First-principles data

- Ba3Er2Cu2PtO10 (100) surface [C2/m], ErO2-terminated, with O beneath: r²SCAN surface energy 1.3 J/m2
- GaAl2N3 [Cc], carbon-for-nitrogen substitution (C_N), 4a site at (0.37, 0.41, 0.12): r²SCAN with HSE06 band edges (0/-) charge transition level above the VBM 1.76 eV, (0/-) charge transition level below the CBM 2.80 eV
- Nb5SeTe3 [I4/m], substitutionally disordered alloy: r²SCAN formation energy per atom -0.5 eV per atom
- Be5Te3Se2 [I-4m2], interstitial Be: r²SCAN with HSE06 band edges (remark: further charges may be stable) number of unpaired electrons in the +2 charge state 0.00, number of unpaired electrons in the +1 charge state 1, number of unpaired electrons in the 0 charge state 0.00
- Ca3SiO [Pnma], boron-for-silicon substitution (B_Si): r²SCAN with HSE06 band edges (0/-) charge transition level above the VBM 0.17 eV, (0/-) charge transition level below the CBM 0.44 eV
- MgCuP [Pnma]: r²SCAN formation energy per atom -0.5 eV per atom
- ε-Ag3Sn (010) surface, terminated by half a plane of AgSn, with 2 Ag beneath: r²SCAN surface energy 0.8 J/m2
- BaGa2Br6 [R3]: r²SCAN+rVV10 energy above the convex hull 36 meV/atom, cohesive energy of the solid 3.29 eV per atom, mass per unit volume 3.96 g cm⁻³